* (311)-oriented TlInCl₂ surface (Fm3̄m): r²SCAN+rVV10 surface energy γ 0.3 J/m²
* (120)-oriented Cs₂CuMnSe₂S₂ surface (Fdd2): r2SCAN surface energy γ 0.2 J/m²